Computed values

- monoclinic SSe2Te3Zn6 (C2, monoclinic): optB86b-vdW calculated band gap 0.00 eV
- trigonal Ca3SSe2 (P-3m1, trigonal), in the Sr3SSe2 lattice: r2SCANh calculated band gap 3.45 eV